[r2SCAN] Ni8Ir (I4/mmm), 193Ir Mössbauer spectrum: ΔEQ(Ir) = -0.10 mm/s, EFG Vzz (Ir) = -0.67 ×10²¹ V/m², iridium electric field gradient (EFG) asymmetry parameter = 0.00
[r2SCAN] LaPdAuAl2 (P4/nmm), Au-197 Mossbauer data: ΔEQ(Au) = 0.64 mm/s, EFG Vzz (Au) = 6.03 ×10²¹ V/m², gold electric field gradient (EFG) asymmetry parameter = 0.00
[r2SCAN] Ba3IrO6 (Fm-3m), Ir-193 Mossbauer data: ΔEQ(Ir) = 0.00 mm/s, EFG Vzz (Ir) = 0.028 ×10²¹ V/m², iridium electric field gradient (EFG) asymmetry parameter = 0.00
[r2SCAN] La3Au2Zn4 (C2/m), 197Au Mössbauer spectrum: ΔEQ(Au) = 4.48 mm/s, EFG Vzz (Au) = 42.2 ×10²¹ V/m², gold electric field gradient (EFG) asymmetry parameter = 0.05
[r2SCAN] SrIr4Si2 (P42/mnm), Ir-193 Mossbauer data: ΔEQ(Ir) = -2.15 mm/s, EFG Vzz (Ir) = -14.0 ×10²¹ V/m², iridium electric field gradient (EFG) asymmetry parameter = 0.00
[r2SCAN] LaRhAuSn2 (P4/nmm), Au-197 Mossbauer data: ΔEQ(Au) = -1.12 mm/s, EFG Vzz (Au) = -10.6 ×10²¹ V/m², gold electric field gradient (EFG) asymmetry parameter = 0.00
[r2SCAN] IrPd3 (I4/mmm), Ir-193 Mossbauer data: ΔEQ(Ir) = 0.91 mm/s, EFG Vzz (Ir) = 5.88 ×10²¹ V/m², iridium electric field gradient (EFG) asymmetry parameter = 0.00
[r2SCAN] AuGe (P63/mmc), Au-197 Mossbauer data: ΔEQ(Au) = -0.88 mm/s, EFG Vzz (Au) = -8.29 ×10²¹ V/m², gold electric field gradient (EFG) asymmetry parameter = 0.00
[r2SCAN] SrRh2IrGa4 (R-3m), Ir-193 Mossbauer data: ΔEQ(Ir) = -0.60 mm/s, EFG Vzz (Ir) = -3.91 ×10²¹ V/m², iridium electric field gradient (EFG) asymmetry parameter = 0.00
[r2SCAN] Th2CoAu (P21/m), 197Au Mössbauer spectrum: ΔEQ(Au) = -1.45 mm/s, EFG Vzz (Au) = -13.3 ×10²¹ V/m², gold electric field gradient (EFG) asymmetry parameter = 0.42
[r2SCAN] Ba2Ir2Al3 (C2/m), 193Ir Mössbauer spectrum: ΔEQ(Ir) = -5.43 mm/s, EFG Vzz (Ir) = -30.8 ×10²¹ V/m², iridium electric field gradient (EFG) asymmetry parameter = 0.96
[r2SCAN] CsIrO4 (I41/a), Ir-193 Mossbauer data: ΔEQ(Ir) = 0.38 mm/s, EFG Vzz (Ir) = 2.45 ×10²¹ V/m², iridium electric field gradient (EFG) asymmetry parameter = 0.02